Calculated properties

crystal	space group	case	method	remark	result	lab value
cubic ordered GaAs0.75P0.25	P-43m	-	WC	-	bulk modulus B0 71 GPa	-
monoclinic Ga1 In2 N4 Y1	Cm	-	PBE	-	mean atomic volume 15.5 A^3/atom	-
orthorhombic Ag3 Au1 Ga1 In3	Amm2	-	PBE	-	calculated band gap Eg 0.00 eV	-
rhombohedral Fe4 Ni1 O8 Zn1	R3m	-	HSE06	-	net spin moment 1.57 Bohr magnetons per atom	Zn0.5Ni0.5Fe2O4 (alloy, spinel, Fd-3m): saturation moment per atom = 0.714 μB (low temperature)
rhombohedral ordered In0.4Ga0.4Al0.2As	R3m	-	PBEsol	-	length of lattice vector a 4.127 Å; lattice constant c 50.70 Å; density 5.133 g/cm3; mean NN distance 2.499 Å; shortest As–neighbor distance in the first coordination shell 2.444 Å; longest As–neighbour distance in the first coordination sphere 2.633 Å	-
Hf8O13	R-3	-	AM05	doubtful	me* 0.71 m₀	-
Ge1 Sb2 Te4	-	2D slab	LDA	doubtful	EA 4.85 eV	-
rhombohedral ordered Mg0.2Zn0.8S	R3m	-	PBEsol	-	calculated band gap Eg 2.18 eV	-
tetragonal Cd1 Cu2 Te4 Ti1	I-42m	ε_[110] = +1%, uniaxial	PBE	doubtful: the gap is so narrow that the bands may be inverted	me* 0.76 m₀	-
rhombohedral Ag3 Al2 Cu3	R-3m	-	PBEsol	-	mean atomic volume 14.1 A^3/atom	-
Ge4SSe2Te	Pm	+1.5% uniaxial strain along [100], other dimensions held	LDA	-	calculated band gap Eg 0.74 eV	-
CaLaTa2O6	Fm-3m	-	BLYP	doubtful: it includes the strain energy of another functional's geometry	formation energy per atom -3.05 eV per atom	-
rhombohedral C1 Ge1 Pb1 Se1	R3m	pressure: 2 GPa	PET-MAD-S 1.6 (machine-learned potential)	-	mean atomic volume 23.3 A^3/atom	-
NaGaF4	I-4m2	-	PBE	-	mean atomic volume 14.1 A^3/atom	-
TiW	Pm-3m	-	PBE	-	density of states N(E) averaged over approximately EF ± 0.2 eV 1.671 states/eV per atom; mean magnitude of the group velocity on the Fermi surface 4.456 10⁵ m/s	-
hexagonal Co2 Si1	P-62m	pressure: 5 GPa	PBEsol	-	net spin moment 0.52 Bohr magnetons per atom	-